Calculated properties

Crystal & Symmetry & Case & Method & Remark & Result \\
\hline
orthorhombic UVC2 & No. 62 & neutral U vacancy, 32-atom cell, from the pure elements & OFR2 & doubtful: it includes the strain energy of another functional's geometry & ΔEf 5.62 eV \\
orthorhombic ordered TiNiGe0.5Si0.5 (010) & No. 26 & 21.1 Å film & r2SCAN-L & - & density of states within about 0.2 eV of the Fermi energy 0.533 states/eV per atom \\
monoclinic Rb2SnZn2Te4 & No. 12 & - & HSE06 & - & cell length a 16.95 angstrom; b lattice parameter 4.504 angstrom; unit-cell edge length c 8.716 angstrom; crystallographic density Dx 4.933 g/cc; average distance from each atom to its closest neighbor 2.949 angstrom; conventional unit cell angle β 109.6 ° \\
V2MoSi & P42/mmc & neutral Si-on-V antisite, 32-atom cell & GGA-PBEsol & doubtful: the average over energy may be far from the value at the Fermi level itself, and can even change the other way & density of states within about 0.4 eV of the Fermi energy 0.659 states/eV per atom \\